Simulation summary

| compound | space group | functional | remark | calculated band gap [eV] |
|---|---|---|---|---|
| K3LuH6 | P21/c | hybrid DFT (HSE06) | - | 4.2 |
| cubic Tb3BiO6 | Ia-3 | hybrid DFT (HSE06) | 4f levels left out | 3.5 |